{"compound": "antisite Si (Nb site, 1.2 Å deep) in Si-terminated NbSi2(10-12)", "system": "silicon relaxes away from the ideal site", "method": "BEEF-vdW on rescaled rev-vdW-DF2 geometries", "remark": "the same calculation in rev-vdW-DF2 missed its lab check on pure metals", "formation energy of substitutional Si on the Nb site (referenced to the elemental solids) [eV]": 2.51, "segregation energy E_seg with respect to the same type of site at a depth of 4.1 Å (negative if this site is favoured) [eV]": -1.59}
{"compound": "dimerized Si(100)-(2×1) with one terminal Si-F bond per dimer atom", "system": "etch step (*Si)2(*SiF)SiF + CF2(g) → (*Si)2SiF-CF2-*SiF (CF2 inserting into the Si-Si dimer bond), 1.18 nm² supercell", "method": "transition-state theory on r2SCAN+rVV10", "remark": "this method missed its lab check on barriers; a barrierless path may exist", "log10 of the reaction rate per free site in s⁻¹ from the gas phase at 1 Torr and 25 °C": 3.2, "log10 of the reaction rate per free site in s⁻¹ from the gas phase at 1 Torr and 250 °C": 2.6, "log10 of the reaction rate per free site in s⁻¹ from the gas phase at 1 Torr and 600 °C": 2.4, "log10 of the forward rate constant (s⁻¹) at 25 °C, starting from the adsorbed reactant": 8.7, "log10 of the forward rate constant (s⁻¹) at 250 °C, starting from the adsorbed reactant": 10.3, "log10 of the forward rate constant (s⁻¹) at 600 °C, starting from the adsorbed reactant": 11.1}
{"compound": "amorphous Al2O3 on amorphous InGaZn4O7", "system": "Ga atom (bonded to 3 O at 1.86 to 1.89 Å and 1 N at 1.88 Å; bonded to the added N; 0.4 Å into the amorphous Al2O3 from the interface) at an O vacancy with added NH (charge 0; at the interface) in a stack", "method": "PBEsol ΔSCF on HSE06 geometries", "remark": "atoms' shifts narrowly missed their lab check; one small model of the interface; includes a wider rearrangement of the stack; atoms move off their sites", "change in the same atom's Ga 2p binding energy on introducing the defect [eV]": -0.67, "Ga 2p chemical shift due to initial-state effects, relative to the same atom in the defect-free system [eV]": -0.60, "core-hole screening contribution to the Ga 2p shift with respect to the same atom in the absence of the defect [eV]": -0.07}
{"compound": "the reactant complex of the gas-phase ligand exchange PtCl2(CO)2 + BH3 → PtHCl(CO)2 + BH2Cl", "system": "singlet", "method": "ωB97X-D3(BJ)", "length of the Pt–Cl bond that is cleaved in the reaction [angstrom]": 2.30, "Pt-Cl MBO (bond broken on reaction)": 0.69, "length of the B–H bond that is cleaved in the reaction [angstrom]": 1.21, "B-H MBO (bond broken on reaction)": 0.97, "platinum–hydrogen distance for the bond that the reaction forms [angstrom]": 3.57, "MBO of the Pt–H bond that forms in the reaction": 0.00}
{"compound": "amorphous In-Ga-Zn oxide (In:Ga:Zn = 2:1:2)", "system": "O atom (bonded to 3 Zn; 3.92 Å from the defect) at interstitial H (charge -1; as a hydroxyl; nearest metals Zn at 2.3 Å, Zn at 2.4 Å, In at 2.5 Å, In at 2.7 Å and In at 3.3 Å)", "method": "r²SCAN", "remark": "not checked against measurements; a learned potential made the glass; metals trap two of the electrons, and in HSE06 such forms are almost never as stable as charge +1; includes a lasting rearrangement of the glass; without the cell's charged background, about 0.2 eV higher per unit of positive charge; with the core hole its sign may differ", "O 1s binding energy shift in the initial-state approximation, relative to the O mean in the pristine film [eV]": -0.58, "O 1s binding energy shift without final-state effects, relative to the same atom in the absence of the defect [eV]": -0.06}
{"compound": "substrate-free HfO2 film 4 cation layers thick, cut parallel to the (110) plane of the non-polar Pbcn crystal", "system": "indexed with a = 4.9 Å, b = 5.7 Å, c = 5.2 Å, coverage of 2 H2O per 39 Å² on each surface", "method": "r2SCAN+rVV10", "remark": "not checked against measurements", "bulk-referenced out-of-plane strain between cation planes 1 and 2 (labeled from the surface, two-face average) [%]": 0.0, "bulk-referenced out-of-plane strain between cation planes 2 and 3 (labeled from the surface, two-face average) [%]": 0.1}
{"compound": "gas-phase reaction e + CuCl(OH) → OH⁺ + CuCl + 2e", "method": "CCSD(T)//ωB97X-D3(BJ)", "remark": "not checked against measurements", "thermodynamic threshold (T = 0 K) [eV]": 15.40}
{"compound": "zinc-blende ZnSe", "space_group": "F-43m, cubic", "system": "ruthenium-for-zinc substitution", "method": "DD-RSH-CAM", "remark": "less sure for a partly filled d or f shell", "(+/2+) double donor level above the valence band [eV]": 0.44, "(+/2+) double donor level below the conduction band [eV]": 2.64, "(0/+) donor level above the valence band [eV]": 0.80, "(0/+) donor level below the conduction band [eV]": 2.28, "(−/0) acceptor level above the valence band [eV]": 2.13, "(−/0) acceptor level below the conduction band [eV]": 0.95}
{"compound": "bare Cu2O(111)", "system": "ordered monolayer of the thiol C12H23F3S (R-SH → RS* + H*, R = 12,12,12-trifluorododecyl, H* on a surface anion)", "method": "optB88-vdW on rev-vdW-DF2 geometries", "remark": "this kind of calculation missed its lab check; a non-stoichiometric surface may be more stable; at one density or more, includes a rearrangement of the surface", "preferred areal density based on per-molecule energy (2.15 versus 3.23) [molecules/nm²]": 2.15}
{"compound": "Rh", "space_group": "Fm-3m, cubic", "system": "pair of nitrogen and oxygen interstitials, supercell, N_sites = 108", "method": "r²SCAN", "remark": "not checked against measurements", "binding energy of the lowest-energy configuration found (positive = attractive) [eV]": 0.213}
{"compound": "GaAs (F-43m) with C on 3.7% of the As sites (8.1×10²⁰ cm⁻³)", "system": "periodic array of neutral dopants, at the undoped r2SCAN lattice, no spin-orbit coupling", "method": "r²SCAN", "remark": "not checked against measurements", "free holes per dopant": 1}
{"compound": "low-density non-crystalline InGaZnO4 (mass density 5.24 g/cm³)", "system": "O atom (bonded to 2 Ga and 1 Zn; 2.71 Å from the defect) at an O vacancy holding one H (charge +1; as H on metal; the missing O was bonded to 2 In and 1 Zn; nearest metals In at 2.0 Å, In at 2.1 Å, Zn at 2.2 Å, Zn at 3.1 Å and Ga at 3.2 Å)", "method": "HSE06 on r2SCAN geometries", "remark": "such values missed their lab check; a learned potential made the glass", "C_Q (e²qQ/h) of ¹⁷O [MHz]": 3.99}
{"compound": "180° wall between polar domains on the (10-10) plane of wurtzite Al0.750Y0.250N", "system": "IDB*-type inversion domain wall (zigzag), one random occupation of a 216-site cell", "method": "HSE06 on r2SCAN+rVV10 geometries", "remark": "not checked against measurements", "DW energy [mJ/m²]": 101, "mean DW migration barrier, planar wall, per step [mJ/m²]": 406}
{"compound": "Rh2 cluster on Ta(110)", "system": "putative global minimum, unreacted with the surface", "method": "RPBE", "remark": "the same calculation in r2SCAN+rVV10 missed its lab check", "Eb = [n E_adatom/slab − E_cluster/slab − (n − 1) E_slab]/n [eV]": -0.10, "energy required to detach a single atom from the cluster onto the bare surface as an isolated adatom [eV]": -0.20, "energy per atom relative to the bulk metal [eV]": -1.07, "per-atom atomisation energy of the adsorbed cluster into gas-phase atoms, leaving the clean slab [eV]": 6.05}
{"compound": "Mo(110) (clean surface)", "system": "reaction MoOF4 → MoOF3* + F*, at a gas pressure of 10 Pa, in a 1.12 nm² simulation cell", "method": "transition-state theory on r2SCAN+rVV10", "remark": "this method missed its lab check on sticking probabilities; an upper limit; no saddle was found", "log₁₀ of the net reaction rate per surface site (s⁻¹) at 150 °C, side reactions ignored": 4.3, "log₁₀ of the net reaction rate per surface site (s⁻¹) at 250 °C, side reactions ignored": 4.2, "log₁₀ of the net reaction rate per surface site (s⁻¹) at 350 °C, side reactions ignored": 4.2, "log₁₀ of the net reaction rate per surface site (s⁻¹) at 450 °C, side reactions ignored": 4.2}
{"compound": "β-Ga2O3", "space_group": "C2/m", "system": "N on O's site, charge +2, spin 1/2, on the O site with 3 Ga at a mean 1.91 Å, about C1 symmetry, nucleus: O with 1 N at 1.35 Å and 1 Ga at 1.96 Å, 1.35 Å from the atom with the most spin", "method": "HSE", "isotropic ¹⁷O hyperfine constant A_iso [MHz]": -28.9, "¹⁷O dipolar hyperfine coupling T (A∥ = a_iso + 2T) [MHz]": -43.6, "¹⁷O nuclear quadrupole coupling e²Qq/h [MHz]": -11.2, "asymmetry parameter of the electric-field-gradient (EFG) tensor": 0.19, "∫(ρ↑ − ρ↓) dV over the atom's Voronoi cell [electrons]": 0.239, "PAW-sphere s spin population of the atom [electrons]": 0.005}
{"compound": "otherwise hydrogen-covered GaN(0001) surface", "system": "reaction Cl* + H* → HCl(g) (recombinative desorption) at two neighbouring top atoms (Ga-Cl and Ga-H), 0.75 ML H coverage, 1.05 nm² surface cell", "method": "rev-vdW-DF2//r2SCAN+rVV10", "remark": "not checked against measurements", "reaction energy ΔEr to the isolated products [eV]": 3.31}
{"compound": "OOH(ads) → O2(ads) + H(ads) on the Cu(111) surface", "method": "rev-vdW-DF2", "remark": "not checked against measurements", "reaction energy at infinite separation of the adsorbed species [eV]": 0.50}
{"compound": "gaseous TiCl3(NHMe)", "system": "name: trichloro(methylamido)titanium", "method": "ωB97M-V//ωB97X-D3(BJ)", "remark": "not checked against measurements; unsure, as CCSD(T) disagrees", "vertical electron detachment energy of the anion [eV]": 2.78}
{"compound": "rutile TiO2 with 2 Ga for Ti and 1 O vacancy in 8 formula units", "system": "lowest arrangement found, (110) film clamped to the lattice of RuO2, space group P1, the ideal rutile cell's axes a ≤ b, single domain at 0 K and fixed strain", "method": "GGA-PBEsol", "remark": "the same calculation in r2SCAN+rVV10 missed its lab check; for one orientation of the dopants; the cell is polar, so this may be a frozen ferroelectric's response; undoped rutile TiO2 comes out much too soft", "static relative permittivity εr (lowest principal value)": 55.8, "principal static dielectric constant ε2 (ε1 ≤ ε2 ≤ ε3)": 69.1, "largest principal static dielectric constant": 95.1}
{"compound": "gas-phase fragmentation of ZnBrI⁺ to Br⁺ and neutral ZnI", "method": "ωB97M-V//ωB97X-D3(BJ)", "remark": "not checked against measurements", "D(0 K) [eV]": 5.63}
{"compound": "4H-SiC", "space_group": "P63mc, hexagonal", "system": "native carbon interstitial, M_tot = 1 μ_B at q = -1, M_tot = 0 μ_B at q = -2", "method": "HSE", "remark": "such values missed their lab check", "PL FWHM (0 K, hole capture, initial charge -2) [eV]": 0.42}
{"compound": "chlorine occupying one sulfur site in a single layer of 2H-WS2 in vacuum with both in-plane lattice constants reduced by 2%", "method": "rev-vdW-DF2", "lowest-energy charge state for a mid-gap Fermi level [e]": 1}
{"compound": "zinc-blende SiGe", "space_group": "F-43m", "system": "interstitial Li, an ordered alloy, in the lowest form on its migration path", "method": "r²SCAN", "remark": "a rival form or path lies close; not checked against measurements", "Ω_rel for q = +1 with EF at the valence-band maximum [Å³]": 7.6, "relaxation volume of the defect with charge +1, electron chemical potential at the CBM [Å³]": 4.8}
{"compound": "In-doped m-HfO2 (P21/c), 6.25 cat% In, with 1.56% compensating O vacancies", "system": "cell and ions relaxed to zero stress, single Hf30In2O63 SQS cell", "method": "DFT-LDA", "remark": "not checked against measurements", "calculated band gap Eg (counting any defect levels) [eV]": 3.35}
{"compound": "the reaction Ir(cod)Cp(g) + 35/2 H2(g) → Ir(s) + 13 CH4(g)", "system": "cod: 1,5-cyclooctadiene", "method": "rev-vdW-DF2", "remark": "this method missed its lab check, putting depositions too far uphill", "ΔE_elec of reaction [eV]": -14.33, "reaction free energy at 200 °C with each gas at 1 bar [eV]": -9.67, "reaction free energy at 300 °C with each gas at 1 bar [eV]": -9.22, "reaction free energy at 400 °C with each gas at 1 bar [eV]": -8.72}
{"compound": "wurtzite AlN with Li on 16.7% of the cation sites and P on 16.7% of the cation sites", "system": "stress-free, one quasi-random Al32Li8P8N48 cell", "method": "DFT-LDA", "remark": "the gap is narrow, which makes responses unsure", "ε⊥^S (static, E ⊥ c)": 11.28, "ε33^S (static)": 12.58}
{"compound": "CdS", "space_group": "P63mc", "system": "I1 stacking fault on (0001)", "method": "r²SCAN", "remark": "not checked against measurements", "planar fault energy [mJ/m²]": 6.0, "unrelaxed fault energy [mJ/m²]": 6.1}
{"compound": "gas-phase dissociative ionization e⁻ + SiMe(NEt2) → SiMe⁺ + NEt2 + 2 e⁻", "method": "ωB97M-V//ωB97X-D3(BJ)", "remark": "not checked against measurements", "thermodynamic threshold (T = 0 K) [eV]": 10.80}
{"compound": "surface reaction SiCl2F_ads → SiClF_ads + Cl_ads on NiSi(111), Ni/Si termination", "method": "rev-vdW-DF2", "remark": "this method missed its lab check", "energy barrier for the surface reaction from the adsorbed initial state [eV]": 0.21}
{"compound": "first transition state in the aqueous cleavage of the Si-N bond of Si(NH2)(OH)2-NHSiH3 (a cluster model of silicon nitride) by HF with H3O⁺", "system": "3 further explicit waters, etchant at 1 mol/L, its parts already together, associative path; at this point: Si-F forms", "method": "B3LYP-D4/C-PCM", "Si–N distance to the leaving group [angstrom]": 1.690, "imaginary frequency magnitude [cm⁻¹]": 103, "Si···F distance for the bond being formed [angstrom]": 2.558, "angle between the forming bond and the leaving-group bond [deg]": 80}
{"compound": "Y-doped wurtzite Al0.75Sc0.25N with Y on 8.33% of cation sites", "system": "(0001) film, +2% biaxial strain, one Al32Sc12Y4N48 SQS", "method": "r²SCAN", "remark": "the same calculation in HSE06 missed its lab check", "calculated band gap Eg (counting any defect levels) [eV]": 3.36}